DFT results

Q: What does r2SCAN+rVV10 give for the band of the C-C stretch of C bonded to three C and Ru (mixed with the antisymmetric deformation of CH3 bonded to C; one mode per cell) at the reacting site after the step Ru(dmbd)(CO)3 → Ru(dmbd)(CO)2* + CO (dmbd = 2,3-dimethylbutadiene) on β-Si3N4(0001) with 6.0 NH2 and 6.0 NH per nm² (1.5 nm² cell) (remark: such values missed their lab check in r2SCAN+rVV10; the product may have lower forms)?
A: The harmonic normal-mode frequency is 1517 cm-1.

Q: What does r²SCAN give for a pair made of interstitial H and a P-on-In antisite in zincblende InP (charge +1, C3v symmetry, local vibrational mode: the 7th highest of 9 found about its light atoms, mostly of atoms other than the defect's H and P, in a phonon gap) (remark: its lab check passed, but had no case like this; further local modes may be missing)?
A: The mode frequency (harmonic) is 260 cm-1.

Task: estimate the RPBE at r2SCAN's lattice result for interstitial C in zinc-blende GaAs (space group F-43m) (charge 0, Cs but nearly C2v symmetry, local vibrational mode: the 2nd highest of 2) (remark: the ground state's spin is unsure).
Answer: ω_harm (64-site cell, 1 k-point) 673 cm-1

Task: estimate the r2SCAN+rVV10 result for the band of the Ge-P stretch of PH2 bonded to Ge (one mode per cell) at the reacting site after the step PH3(g) → PH2* + H* (at two bonded surface atoms (bare Ge and bare Ge)) on Ge(110) surface with all other sites capped by H (slab model with a cell area of 1.4 nm²) (remark: the product may have lower forms).
Answer: harmonic normal-mode frequency 338 cm-1 and ω_harm (D in place of H) 330 cm-1